DFT results

| formula | case | method | remark | ΔE_seg(Ga) relative to the middle of the film, < 0 if favorable [eV per Ga] |
|---|---|---|---|---|
| freestanding anatase (I41/amd) TiO2 (101) slab with 6 cation layers | 2×1 cell, bare, 2 Ga and 1 V_O per 39 Å² cell with Ga substituted for Ti, dopants in the outermost cation layer | PBEsol on r2SCAN+rVV10 geometries | the same calculation in r2SCAN+rVV10 missed its lab check | -0.280 |